r2SCAN-D4//ωB97X-D3(BJ) gives the gas-phase dissociation BH(OtBu) → B(OtBu) + H (remark: not checked against measurements) a bond dissociation energy at 0 K of 2.58 eV.
PBE0-D3(BJ)//ωB97X-D3(BJ) predicts that the fragmentation of VO into vanadium and oxygen atoms in the vapor phase (remark: not checked against measurements; a ground state's spin is unsure) has a bond dissociation energy at 0 K of 6.59 eV.
PBE0-D3(BJ)//ωB97X-D3(BJ) gives the gas-phase dissociation GaMe(SiMe3) → GaMe + SiMe3 (remark: not checked against measurements) a bond dissociation energy at 0 K of 1.29 eV.
ωB97M-V//ωB97X-D3(BJ) predicts that the gas-phase dissociation W(NtBu)2(NMe2) → W(NtBu)2 + NMe2 (remark: not checked against measurements; spin-contaminated) has a bond dissociation energy at 0 K of 3.92 eV.
CCSD(T)//ωB97X-D3(BJ) predicts that the gas-phase dissociation MgMeCl → MgMe + Cl (remark: not checked against measurements) has a bond dissociation energy at 0 K of 4.92 eV.
ωB97M-V//ωB97X-D3(BJ) gives the gas-phase dissociation nOctSH → CH2CH2CH2CH2CH2CH2SH + C2H5 (parent molecule: 1-octanethiol) (remark: not checked against measurements) a bond dissociation energy at 0 K of 3.74 eV.
r2SCAN-D4//ωB97X-D3(BJ) gives the gas-phase dissociation dmbd → CH3C(CH2)CCH2 + CH3 (parent molecule: 2,3-dimethyl-1,3-butadiene) (remark: not checked against measurements) a bond dissociation energy at 0 K of 3.42 eV.
PBE0-D3(BJ)//ωB97X-D3(BJ) predicts that the gas-phase dissociation AlCl2(SH) → AlCl(SH) + Cl (remark: not checked against measurements) has a bond dissociation energy at 0 K of 4.84 eV.
CCSD(T)//ωB97X-D3(BJ) gives cleavage of the BiF$_2$–F bond in gas-phase BiF$_3$ (remark: not checked against measurements) a bond dissociation energy at 0 K of 4.47 eV.
r2SCAN-D4//ωB97X-D3(BJ) predicts that cleavage of the Ti(NH$_2$)–Cl bond in gas-phase TiCl(NH$_2$) (remark: not checked against measurements) has a bond dissociation energy at 0 K of 5.09 eV.
r2SCAN-D4//ωB97X-D3(BJ) gives the gas-phase dissociation Ru(dmbd)(CO)2 → Ru(dmbd)(CO) + CO (dmbd: 2,3-dimethylbutadiene) (remark: not checked against measurements) a bond dissociation energy at 0 K of 2.17 eV.
ωB97M-V//ωB97X-D3(BJ) predicts that the gas-phase dissociation SiCpH3 → SiCpH2 + H (remark: not checked against measurements) has a bond dissociation energy at 0 K of 3.92 eV.
CCSD(T)//ωB97X-D3(BJ) gives vapor-phase ScCl$_2$(SH) splitting into neutral ScCl$_2$ and SH fragments (remark: not checked against measurements) a bond dissociation energy at 0 K of 4.24 eV.
ωB97M-V//ωB97X-D3(BJ) gives the gas-phase dissociation SnF4(NHMe2) → SnF3(NHMe2) + F (remark: not checked against measurements) a bond dissociation energy at 0 K of 4.78 eV.
CCSD(T)//ωB97X-D3(BJ) predicts that the gas-phase dissociation NEtMe → C2H5 + NMe (parent molecule: ethylmethylaminyl radical) (remark: not checked against measurements) has a bond dissociation energy at 0 K of 3.08 eV.
CCSD(T)//ωB97X-D3(BJ) gives cleavage of the Ga(OH)$_2$–H bond in gas-phase GaH(OH)$_2$ (remark: not checked against measurements) a bond dissociation energy at 0 K of 3.44 eV.
PBE0-D3(BJ)//ωB97X-D3(BJ) predicts that the gas-phase dissociation SeH(OEt) → Se(OEt) + H (remark: not checked against measurements) has a bond dissociation energy at 0 K of 2.87 eV.
ωB97M-V//ωB97X-D3(BJ) gives the gas-phase dissociation TaO(OMe)2 → TaO(OMe) + OCH3 (remark: not checked against measurements; spin-contaminated) a bond dissociation energy at 0 K of 4.95 eV.
B2GP-PLYP-D3(BJ)//ωB97X-D3(BJ) predicts that the gas-phase dissociation VMe → V + CH3 (remark: not checked against measurements; a ground state's spin is unsure) has a bond dissociation energy at 0 K of 2.09 eV.
CCSD(T)//ωB97X-D3(BJ) predicts that vapor-phase ScH$_2$(OH) splitting into neutral ScH$_2$ and OH fragments (remark: not checked against measurements) has a bond dissociation energy at 0 K of 5.85 eV.
r2SCAN-D4//ωB97X-D3(BJ) gives the gas-phase dissociation GaF3(SMe2) → GaF2(SMe2) + F (remark: not checked against measurements) a bond dissociation energy at 0 K of 5.43 eV.
B2GP-PLYP-D3(BJ)//ωB97X-D3(BJ) predicts that the gas-phase dissociation AlMe(PH3) → AlMe + PH3 (remark: not checked against measurements) has a bond dissociation energy at 0 K of 0.13 eV.
B2GP-PLYP-D3(BJ)//ωB97X-D3(BJ) gives cleavage of the CH$_2$I–Br bond in gas-phase CH$_2$BrI (remark: not checked against measurements) a bond dissociation energy at 0 K of 2.69 eV.
r2SCAN-D4//ωB97X-D3(BJ) gives the gas-phase dissociation BuPO3H2 → CH2CH2P(O)(OH)2 + C2H5 (parent molecule: butylphosphonic acid) (remark: not checked against measurements) a bond dissociation energy at 0 K of 3.33 eV.
ωB97M-V//ωB97X-D3(BJ) gives the gas-phase dissociation ReI3 → ReI2 + I (remark: not checked against measurements) a bond dissociation energy at 0 K of 2.01 eV.
ωB97M-V//ωB97X-D3(BJ) gives cleavage of the MgCl–H bond in gas-phase MgHCl (remark: not checked against measurements) a bond dissociation energy at 0 K of 3.04 eV.
ωB97M-V//ωB97X-D3(BJ) gives the gas-phase dissociation GaH2Me → GaHMe + H (remark: not checked against measurements) a bond dissociation energy at 0 K of 3.41 eV.
ωB97M-V//ωB97X-D3(BJ) predicts that vapor-phase BCl$_3$(NH$_3$) splitting into neutral BCl$_3$ and NH$_3$ fragments (remark: not checked against measurements) has a bond dissociation energy at 0 K of 0.99 eV.
ωB97M-V//ωB97X-D3(BJ) gives cleavage of the GeClI$_2$–I bond in gas-phase GeClI$_3$ (remark: not checked against measurements) a bond dissociation energy at 0 K of 2.26 eV.
B2GP-PLYP-D3(BJ)//ωB97X-D3(BJ) gives the gas-phase dissociation Co(CO)2(NO)(NCMe) → Co(CO)2(NO) + MeCN (NCMe: acetonitrile) (remark: not checked against measurements) a bond dissociation energy at 0 K of 1.09 eV.
PBE0-D3(BJ)//ωB97X-D3(BJ) predicts that the gas-phase dissociation IrCp(py) → Ir(py) + Cp (py: pyridine) (remark: not checked against measurements) has a bond dissociation energy at 0 K of 5.08 eV.
ωB97M-V//ωB97X-D3(BJ) gives the gas-phase dissociation Zn(SiMe3) → Zn + SiMe3 (remark: not checked against measurements) a bond dissociation energy at 0 K of 0.60 eV.